formula  case  theory  remark  result
O dangling bond (backed by one Si) near the interface of SiO2 on Si0.75Ge0.25(110) strained to Si  5.8 Å from interface 1 on the amorphous SiO₂ side  TASK  one site in one model; one charge is only metastable; the same calculation in HSE06 missed its lab check  energy of the 0/-1 transition level relative to the valence-band edge of Si₀.₇₅Ge₀.₂₅ -0.58 eV
O vacancy with added H near the interface of HfO2/SiO2 on Si0.75Ge0.25(001) strained to Si  interface 1: top Si₀.₇₅Ge₀.₂₅(001) face/a-SiO₂, site 0.1 Å into the SiO₂  HISS  one site in one model; a metastable level in HSE06; the same calculation in HSE06 missed its lab check  energy of the +1/0 transition level relative to the valence-band edge of Si₀.₇₅Ge₀.₂₅ 0.77 eV; energy of the 0/-1 transition level relative to the valence-band edge of Si₀.₇₅Ge₀.₂₅ 0.88 eV